amorphous 5:1:3 indium-gallium-zinc oxide, O atom (of those within 4 Å) whose 1s level changes most at an O vacancy (charge 0) / r2SCAN with a full core hole (remark: such values missed their lab check; a learned potential made the glass; some sites may ionize in a larger cell; some sites aren't minima in HSE06) / O K-edge XAS centroid (528–548 eV, 1 eV broadening, calibrated to the measured ZnO peak, averaged over 21 sites): 538.38 eV / normalized first moment of the O K-edge XAS over 528–548 eV (1 eV broadening, energy axis aligned to the experimental ZnO peak, lowest of 21 sites): 537.97 eV / center of gravity of the O K-edge absorption spectrum between 528 and 548 eV (broadened by 1 eV, calibrated against the measured peak of ZnO, highest of 21 sites): 538.86 eV / 1σ spread of the O K-edge absorption centroid over 21 sites: 0.26 eV / mean O K-edge absorption centroid energy of the 6 O atoms bonded to 2 In and 1 Ga (window 528–548 eV, broadening 1 eV, energy scale calibrated to the measured peak of ZnO): 538.35 eV / mean O K-edge absorption centroid energy of the 5 O atoms bonded to 3 In and 1 Zn (window 528–548 eV, broadening 1 eV, energy scale calibrated to the measured peak of ZnO): 538.17 eV
amorphous In-Ga-Zn oxide (In:Ga:Zn = 4:2:3), random O atom, defect-free / r2SCAN with a full core hole (remark: such values missed their lab check; a learned potential made the glass) / normalized first moment of the O K-edge XAS over 528–548 eV (1 eV broadening, energy axis aligned to the experimental ZnO peak, lowest of 48 sites): 538.07 eV / center of gravity of the O K-edge absorption spectrum between 528 and 548 eV (broadened by 1 eV, calibrated against the measured peak of ZnO, highest of 48 sites): 538.98 eV / 1σ spread of the O K-edge absorption centroid over 48 sites: 0.23 eV / mean O K-edge absorption centroid energy of the 4 O atoms bonded to 2 In and 1 Ga (window 528–548 eV, broadening 1 eV, energy scale calibrated to the measured peak of ZnO): 538.43 eV / mean O K-edge absorption centroid energy of the 4 O atoms bonded to 2 In and 1 Zn (window 528–548 eV, broadening 1 eV, energy scale calibrated to the measured peak of ZnO): 538.48 eV
amorphous 1:3:2 indium-gallium-zinc oxide, O atom (of those within 4 Å) whose 1s level changes most at an O vacancy (charge +2) / r2SCAN with a full core hole (remark: such values missed their lab check; a learned potential made the glass; some sites include a lasting rearrangement of the glass) / center of gravity of the O K-edge absorption spectrum between 528 and 548 eV (broadened by 1 eV, calibrated against the measured peak of ZnO, highest of 33 sites): 539.07 eV / 1σ spread of the O K-edge absorption centroid over 33 sites: 0.24 eV / mean O K-edge absorption centroid energy of the 5 O atoms bonded to 1 In and 2 Ga (window 528–548 eV, broadening 1 eV, energy scale calibrated to the measured peak of ZnO): 538.53 eV / O K-edge NEXAFS centroid position (528 to 548 eV, broadened by 1 eV, energy axis calibrated on the experimental ZnO peak, mean of the 6 absorbing sites with a first coordination shell of 1 In, 2 Ga and 1 Zn): 538.53 eV
amorphous 1:3:6 indium-gallium-zinc oxide, O atom (of those within 4 Å) whose 1s level changes most at an O vacancy (charge +2) / r2SCAN with a full core hole (remark: such values missed their lab check; a learned potential made the glass; some sites aren't minima in HSE06; most sites include a lasting rearrangement of the glass) / mean O K-edge absorption centroid energy of the 3 O atoms bonded to 1 Ga and 2 Zn (window 528–548 eV, broadening 1 eV, energy scale calibrated to the measured peak of ZnO): 538.77 eV / mean O K-edge absorption centroid energy of the 6 O atoms bonded to 1 Ga and 3 Zn (window 528–548 eV, broadening 1 eV, energy scale calibrated to the measured peak of ZnO): 538.55 eV / O K-edge NEXAFS centroid position (528 to 548 eV, broadened by 1 eV, energy axis calibrated on the experimental ZnO peak, mean of the 4 absorbing sites with a first coordination shell of 1 In, 1 Ga and 1 Zn): 538.50 eV / O K-edge NEXAFS centroid position (528 to 548 eV, broadened by 1 eV, energy axis calibrated on the experimental ZnO peak, mean of the 7 absorbing sites with a first coordination shell of 1 In, 1 Ga and 2 Zn): 538.52 eV / mean O K-edge absorption centroid energy of the 3 O atoms bonded to 1 In and 3 Zn (window 528–548 eV, broadening 1 eV, energy scale calibrated to the measured peak of ZnO): 538.61 eV / center of gravity of the O K-edge absorption from 528 to 548 eV (mean of the 3 sites coordinated to 4 Zn, 1 eV broadening, energy scale calibrated to the measured ZnO peak): 538.56 eV
amorphous Ga-Zn-O with Ga:Zn = 5:1, hydroxyl's O at interstitial H (charge +1) / LAK with a full core hole on r2SCAN geometries (remark: such values missed their lab check; a learned potential made the glass; some sites include a lasting rearrangement of the glass) / mean O K-edge absorption centroid energy of the 3 O atoms bonded to 2 Ga and 1 Zn (window 528–548 eV, broadening 1 eV, energy scale calibrated to the measured peak of ZnO): 539.36 eV / mean O K-edge absorption centroid energy of the 4 O atoms bonded to 1 Ga and 1 Zn (window 528–548 eV, broadening 1 eV, energy scale calibrated to the measured peak of ZnO): 539.42 eV / O K-edge onset shift relative to the same atom without the defect, averaged over 33 sites: 1.87 eV / O K-edge XANES onset shift vs. the same atom without the defect (min of 33 sites): 0.89 eV / shift of the O K-edge absorption threshold with respect to the same atom in the absence of the defect, maximum across 33 sites: 3.09 eV / 1σ(ΔE_onset) for O K-edge absorption over 33 sites: 0.50 eV
low-density non-crystalline InGaZnO4 (mass density 4.75 g/cm³), random O atom, defect-free / r2SCAN with half a core hole (remark: such values missed their lab check; a learned potential made the glass) / O K-edge NEXAFS centroid position (528 to 548 eV, broadened by 1 eV, energy axis calibrated on the experimental ZnO peak, mean of the 3 absorbing sites with a first coordination shell of 2 In, 1 Ga and 1 Zn): 538.83 eV / mean O K-edge absorption centroid energy of the 4 O atoms bonded to 2 In and 1 Zn (window 528–548 eV, broadening 1 eV, energy scale calibrated to the measured peak of ZnO): 538.44 eV / mean O K-edge absorption centroid energy of the 6 O atoms bonded to 1 In and 2 Ga (window 528–548 eV, broadening 1 eV, energy scale calibrated to the measured peak of ZnO): 539.02 eV / O K-edge NEXAFS centroid position (528 to 548 eV, broadened by 1 eV, energy axis calibrated on the experimental ZnO peak, mean of the 14 absorbing sites with a first coordination shell of 1 In, 1 Ga and 1 Zn): 538.92 eV / O K-edge NEXAFS centroid position (528 to 548 eV, broadened by 1 eV, energy axis calibrated on the experimental ZnO peak, mean of the 4 absorbing sites with a first coordination shell of 1 In, 1 Ga and 2 Zn): 538.77 eV / mean O K-edge absorption centroid energy of the 4 O atoms bonded to 1 In and 2 Zn (window 528–548 eV, broadening 1 eV, energy scale calibrated to the measured peak of ZnO): 538.69 eV